A C atom (in C5H16NSi, which has no bond to the surface; bonded to 3 H and Si; C-Si 1.85 Å; one of 2 alike) of reacted SiMe3(NMe2) (turned into C5H16NSi (with H from the slab, with no bond to the surface)) on α-quartz SiO$_{2}$(10$\bar{1}$0) with 7.6 vicinal OH/nm² (coverage 0.76 per nm²) was studied in r2SCAN+rVV10 (remark: other products may be lower), where its carbon–hydrogen bond length equals 1.09 Å and its vertical offset Δz from the highest non-H atom of the pre-adsorption surface equals 2.2 Å.